Task: estimate the transition-state theory on r2SCAN+rVV10 result for the reaction Hf(NMe2)4 → C8H23HfN4* + H* (by C-H scission; Hf(NMe2)4 = tetrakis(dimethylamido)hafnium) at a full inhibitor layer of imidazole (bound by imidazole → C3H3N2* + ½ H2; 6.1 per nm²), less one molecule per cell, on pristine W(110) (1.48 nm² cell, gas at 10 Pa) (remark: not checked against measurements; the inhibitors move aside, over an unknown barrier; with estimated vibrations).
Answer: log10(A / s⁻¹) for the reaction from the adsorbed state at 250 °C 8.5 and base-10 logarithm of the unimolecular rate constant from the adsorbed state in s⁻¹ at 250 °C -6.6

Task: estimate the r2SCAN+rVV10 result for the reaction Co(C5H5)* + H2 → CoH(C5H5)* + H* (with that H on an atom that held the fragment) on Cu2O(100) with 5.6 bridging OH per nm² (a model of copper's native oxide), carrying the product of O-H* + CoCp2 → O-Co(C5H5)* + CpH (1.43 nm² cell) (remark: the precursor's own reaction is doubtful).
Answer: Bader net atomic charge of the reacting O at the saddle point -1.16 e and Bader net atomic charge of the reacting Co at the saddle point 0.81 e

Q: What does transition-state theory on HSE06-D3(BJ)//r2SCAN+rVV10 give for the reaction AlH3(NMe3) → AlH3* + NMe3 (AlH3(NMe3) = trihydrido(trimethylamine)aluminium) at a full inhibitor layer of (dimethylamino)trimethylsilane (bound by SiMe3(NMe2) + H* → SiC3H9* + C2H7N; 0.7 per nm²) on methylated amorphous SiO2 (a model of SiOCH), with 2.8 Si-CH3 and 1.4 OH per nm² (1.45 nm² cell, gas at 10 Pa) (remark: not checked against measurements; no saddle was found; one patch of a glass that a learned potential made; the products lie above the transition state; the slab may have a lower form; with estimated vibrations)?
A: The log10(net TOF / s⁻¹) at 150 °C, without competing reactions is -4.0, the log10(net TOF / s⁻¹) at 250 °C, without competing reactions is -2.9 and the log10(net TOF / s⁻¹) at 350 °C, without competing reactions is -2.2.

Q: What does r2SCAN+rVV10 give for MoCl5 adsorbed on a full inhibitor layer of (dimethylamino)trimethylsilane (bound by SiMe3(NMe2) + H* → SiC3H9* + C2H7N; 2.8 per nm²) on (0001) facet of wurtzite-type ZnO bearing 5.6 bridging hydroxyl (OH) groups per square nanometer (1.44 nm² cell) (remark: the polar slab has an unscreened field)?
A: The shortest distance from the molecule's Cl to an inhibitor's H is 2.84 Å, the height of the precursor Mo atom above the topmost heavy atom of the undisturbed layer is 3.7 Å and the Q_Bader(adsorbate) is -0.24 e.

Q: What does rev-vdW-DF2//r2SCAN+rVV10 give for the reaction [C5H9O2]* + Mo(CO)6 → [C5H9O2]Mo(CO)5* + CO at a full inhibitor layer of pivalic acid (bound by tBuCOOH → C5H9O2* + ½ H2; 3.9 per nm²), less one molecule per cell, on bare TiN(100) (1.78 nm² cell) (remark: not checked against measurements; from a constrained structure, not a true saddle)?
A: The energy of the transition state with respect to the separated reactants is 4.59 eV.

Q: What does r2SCAN+rVV10 give for the reaction Hf(OtBu)4 → Hf(OtBu)3* + OtBu* (Hf(OtBu)4 = tetrakis(tert-butoxo)hafnium) on a-Al₂O₃ with 7.2 F/nm² (2.22 nm² cell) (remark: this method missed its lab check on barriers; a higher saddle may lie on the way; an unconfirmed saddle; includes a rearrangement of the surface; one patch of a glass that a learned potential made; the slab has a lower form)?
A: The activation barrier from the adsorbed state is 0.25 eV.

Task: estimate the r2SCAN+rVV10 result for the reaction Ru(tmm)(CO)3 → Ru(tmm)(CO)2* + CO* (Ru(tmm)(CO)3 = tricarbonyl(trimethylenemethane)ruthenium) at a full inhibitor layer of butyl(dimethylamino)dimethylsilane (bound by SiMe2(nBu)(NMe2) → SiC8H20N* + ½ H2; 1.3 per nm²) on pristine Cu(111) (1.48 nm² cell) (remark: the inhibitors move aside, over an unknown barrier).
Answer: reacting Ru-C distance at the transition state 2.68 Å and reacting C-Cu distance at the transition state 1.84 Å

Q: What does transition-state theory on r2SCAN+rVV10 give for the reaction O-H* + Hf(NMe2)4 → O-Hf(NMe2)3* + HNMe2 (Hf(NMe2)4 = tetrakis(dimethylamido)hafnium) at a full inhibitor layer of bis(dimethylamino)dimethylsilane (bound by SiMe2(NMe2)2 + H* → SiC4H12N* + C2H7N; 1.9 per nm²), less one molecule per cell, on amorphous-like RuO₂ layer on Ru(0001) with 3.8 surface OH per nm² (modelling Ru's native oxide) (1.57 nm² cell, gas at 10 Pa) (remark: not checked against measurements; from a constrained structure, not a true saddle; its electronic state is in doubt; one patch of a glass that a learned potential made; the products lie above the transition state; with estimated vibrations)?
A: The log10(net TOF / s⁻¹) at 150 °C, without competing reactions is 4.1, the log10(net TOF / s⁻¹) at 250 °C, without competing reactions is 4.1 and the log10(net TOF / s⁻¹) at 350 °C, without competing reactions is 4.0.

Q: What does rev-vdW-DF2//r2SCAN+rVV10 give for H2 adsorbed on amorphous MoO3 with 4.1 OH per nm² (a model of molybdenum's native oxide), carrying the product of O-H* + Ru(tmm)(CO)3 → O-Ru(CO)3(tmm·H)* (1.46 nm² cell) (remark: not checked against measurements; one patch of a glass that a learned potential made)?
A: The E_ads of the molecule (negative = bound) is -0.22 eV.

Task: estimate the rev-vdW-DF2//r2SCAN+rVV10 result for an inhibitor layer of butylphosphonic acid (bound by BuPO3H2 → PC4H10O3* + ½ H2) on distorted cubic TaN(100), bare (1.54 nm² cell) (remark: r2SCAN+rVV10 missed its lab check on layers' densities and losses; its electronic state is in doubt; r2SCAN+rVV10's magnetism here may be an artefact).
Answer: θ_sat, until sites run out or further molecules gain over 1.9 eV less than the first 5.2 molecules per nm²

Task: estimate the ωB97M-V//r2SCAN+rVV10 result for the reaction O-H* + Mo(PhEt)2 → O-Mo(PhEt)(PhEt·H)* (Mo(PhEt)2 = bis(ethylbenzene)molybdenum) on amorphous HfO₂ film surface with an areal OH density of 6.7/nm² (1.19 nm² cell) (remark: r2SCAN+rVV10 missed its lab check on barriers; a lower path may exist; crowded by its periodic images; one patch of a glass that a learned potential made).
Answer: activation barrier from the adsorbed state 2.08 eV and energy of the transition state with respect to the separated reactants 0.54 eV

Task: estimate the transition-state theory on r2SCAN+rVV10 result for the reaction C4H12NOSi* + H* → C4H13NOSi at a full inhibitor layer of bis(dimethylamino)dimethylsilane (bound by SiMe2(NMe2)2 + H* → SiC4H12N* + C2H7N; 2.8 per nm²) on Co native oxide surface model: wurtzite CoO(0001), 5.7 OH/nm², all bridging (1.40 nm² cell) (remark: this method missed its lab check on layers' densities and losses; the saddle may be that of another motion).
Answer: Arrhenius activation energy Ea,f of the forward step, T = 250 °C 1.82 eV, logarithmic forward prefactor log10(νf/s⁻¹) at 250 °C 13.9, common logarithm of the forward-reaction rate coefficient in s⁻¹ at 250 °C -3.6 and decadic logarithm of the reverse reaction rate constant, k in s⁻¹, at 250 °C 10.5

Q: What does HSE06-D3(BJ)//r2SCAN+rVV10 give for the reaction N-H* + Ru(EtCp)2 → N-Ru(EtCp)* + EtCpH (Ru(EtCp)2 = bis(ethylcyclopentadienyl)ruthenium) at a full inhibitor layer of (dimethylamino)trimethylsilane (bound by SiMe3(NMe2) + H* → SiC3H9* + C2H7N; 2.5 per nm²) on amorphous Si₂N₂O surface model with NH₂, OH and NH groups at respective areal densities of 1.7, 3.4 and 3.4 nm⁻² (1.18 nm² cell) (remark: not checked against measurements; a higher saddle may lie on the way; from a constrained structure, not a true saddle; its edge-sharing tetrahedra may be unusually reactive; one patch of a glass that a learned potential made; the slab has a lower form)?
A: The energy of the transition state with respect to the separated reactants is 3.01 eV, the activation barrier from the adsorbed state is 3.72 eV and the ETS(inhibited) − ETS(uninhibited), each at its best site is 1.61 eV.

Q: What does r2SCAN+rVV10 give for the reaction MoF6 → MoF5* + F* (opening one of the surface's Si-N bonds) on β-Si₃N₄(0001) (surface groups per nm²: 6.0 Si-H, 6.0 NH) (1.50 nm² cell)?
A: The Mo–N bond length of the newly formed bond in the product is 1.92 Å and the F–Si bond length of the newly formed bond in the product is 1.60 Å.

Q: What does transition-state theory on optB88-vdW//r2SCAN+rVV10 give for the reaction [C4H6O2]H* + RuO4 → [C4H6O2]ORuO2(OH)* at a full inhibitor layer of butanoic acid (bound by nPrCOOH → C4H7O2* + ½ H2; 6.3 per nm²) on bare Ru(0001) (1.57 nm² cell, gas at 10 Pa) (remark: not checked against measurements; an unconfirmed saddle; the adsorbed precursor is ionized, so this holds only at about one per cell; with estimated vibrations)?
A: The log10(net TOF / s⁻¹) at 150 °C, without competing reactions is -7.3, the log10(net TOF / s⁻¹) at 250 °C, without competing reactions is -6.1 and the log10(net TOF / s⁻¹) at 350 °C, without competing reactions is -5.2.

Q: What does HSE06-D3(BJ)//r2SCAN+rVV10 give for the reaction O-H* + MoCl5 → O-MoCl4* + HCl on Si(100)-(2×1), with one OH and one H on each dimer, and every OH on the same side of the row (1.18 nm² cell) (remark: r2SCAN+rVV10 missed its lab check on barriers; other bonds change too)?
A: The energy of the transition state with respect to the separated reactants is -1.05 eV.

Q: What does rev-vdW-DF2//r2SCAN+rVV10 give for H2 adsorbed on amorphous Ta2O5 with 4.7 OH per nm², carrying the product of O-H* + MoOF4 → O-MoOF3* + HF (1.27 nm² cell) (remark: not checked against measurements; one patch of a glass that a learned potential made; the precursor's own reaction is doubtful; the slab has a lower form)?
A: The E_ads of the molecule (negative = bound) is -0.07 eV.

Task: estimate the r2SCAN+rVV10 result for the reaction HfCl4 → HfCl3* + Cl* at a full inhibitor layer of butylphosphonic acid (bound by BuPO3H2 → PC4H10O3* + ½ H2; 4.8 per nm²), less one molecule per cell, on pristine Pt(111) (1.67 nm² cell) (remark: an unconfirmed saddle; the reference layer relaxed to a lower form).
Answer: reacting Hf-Cl distance at the transition state 3.48 Å and reacting Cl-Pt distance at the transition state 3.82 Å

Task: estimate the ωB97M-V//r2SCAN+rVV10 result for the reaction Ru(EtCp)* + H2 → RuH(EtCp)* + H* (with that H on an atom that held the fragment) on hydroxylated monoclinic ZrO2(-111), with 4.5 bridging OH per nm², carrying the product of O-H* + Ru(EtCp)(NC4H4) → O-Ru(EtCp)* + pyrrole (1.33 nm² cell) (remark: not checked against measurements; the precursor's own reaction is doubtful).
Answer: adsorbed-product state energy with respect to the isolated reactants -1.13 eV

Task: estimate the transition-state theory on r2SCAN+rVV10 result for the reaction [C4H9S]* + Ta(NtBu)(NMe2)3 → NMe2* + [C4H9S]Ta(NtBu)(NMe2)2 (Ta(NtBu)(NMe2)3 = (tert-butylimido)tris(dimethylamido)tantalum) at a full inhibitor layer of butanethiol (bound by BuSH → C4H9S* + ½ H2; 5.9 per nm²), less one molecule per cell, on bare Mo(110) (1.54 nm² cell, gas at 10 Pa) (remark: not checked against measurements; a structure isn't fully relaxed; a surface atom is drawn up, over an unknown barrier; from a constrained structure, not a true saddle; its electronic state is in doubt; with estimated vibrations).
Answer: log10(A / s⁻¹) for the reaction from the adsorbed state at 250 °C 9.7 and base-10 logarithm of the unimolecular rate constant from the adsorbed state in s⁻¹ at 250 °C -52.7